DFT results

Q: What does rev-vdW-DF2 give for the band of the symmetric C-H stretch of CH3 bonded to Si (3 modes per cell) at the reacting site after the step N-H* + SiMe3(NMe2) → N-SiMe3* + HNMe2 on α-cristobalite SiO2(101) surface with 4.9 NH2/nm² (in-plane cell area of 1.6 nm²) (remark: such values missed their lab check in r2SCAN+rVV10; one of several forms of this termination; the product may have lower forms)?
A: The harmonic band position averaged over modes with intensities as weights is 2928 cm^-1.

Task: estimate the RPBE at r2SCAN's lattice result for N_i in monoclinic zirconia (charge +3, C1 symmetry, local vibrational mode: the highest of 3, mainly a stretch of O-N) (remark: its lab check passed, but had no case like this).
Answer: mode frequency (harmonic) 1236 cm^-1